DFT results

formula; space group; theory; remark; result
Rb2PoS3; P21/c, monoclinic; r2SCAN+rVV10; -; calculated direct gap Eg,dir with spin-orbit coupling included 1.79 eV
Ba5I2O12; Pnma, orthorhombic; r2SCAN; -; "barium 5p occupation number per atom 5.9; normalized first moment of the occupied Ba 5p projected density of states about the VBM -10.59 eV; iodine 5p occupation number per atom 1.4; normalized first moment of the occupied I 5p projected density of states about the VBM -5.50 eV; oxygen 2p occupation number per atom 5.2; normalized first moment of the occupied O 2p projected density of states about the VBM -1.89 eV"
PdC10N2H8Cl4; P-1; r2SCAN+rVV10; -; "effective mass of electrons at an angle of 25° to [1−10] 7.0 m_e; effective mass of electrons at an angle of 19° to [110] 9.6 m_e; me* (13° from c*) 26 m_e"
C13H20O5; P21; r2SCAN+rVV10; -; "closest C–H contact distance 1.09 Å; closest C–O contact distance 1.22 Å"
C3H6K2N10O4; P-1, triclinic; r2SCAN+rVV10; -; formation energy per atom -0.42 eV per atom
ScCoRhSn; F-43m; r2SCAN; -; V/N 15.9 Å³ per atom
Na3Ti2VSe6; C2/m, monoclinic; r2SCAN; -; "titanium 3d occupation number per atom 2.6; normalized first moment of the occupied Ti 3d projected density of states about the VBM -2.84 eV; vanadium 3d occupation number per atom 3.7; normalized first moment of the occupied V 3d projected density of states about the VBM -1.41 eV; selenium 4p occupation number per atom 4.9; normalized first moment of the occupied Se 4p projected density of states about the VBM -3.35 eV"
MgSc8S4; I4/m, tetragonal; r2SCAN; metallic, and in good metals electrons carry most of the heat; "Pugh's ratio B/G 1.84; speed of longitudinal sound waves 6.28 km s⁻¹; transverse sound velocity 3.53 km s⁻¹; Debye velocity 3.92 km s⁻¹; TD 423 K; minimum lattice thermal conductivity 0.97 W m-1 K-1"
PdAu5Zn6; Cmmm, orthorhombic; r2SCAN; -; "reflectance at 450 nm 54 %; reflectance at 550 nm 65 %; reflectance at 633 nm 87 %; reflectance at 650 nm 89 %"
Eu6SbO12; R-3; r2SCAN; -; "Eu spin moment magnitude (with SOC) 5.85 Bohr magnetons; total spin moment (SOC included) 34.86 μB per formula unit"
La3CmO7; Cmcm; r2SCAN; -; "effective mass of holes in the c direction 0.85 m_e; m*h,b 2.2 m_e; effective mass of holes in the a direction 4.2 m_e"
Ba12Au6Sb; Im-3, cubic; r2SCAN; metallic, and in good metals electrons carry most of the heat; "Pugh's ratio B/G 2.60; speed of longitudinal sound waves 2.06 km s⁻¹; transverse sound velocity 1.04 km s⁻¹; Debye velocity 1.16 km s⁻¹; TD 101 K; minimum lattice thermal conductivity 0.19 W m-1 K-1"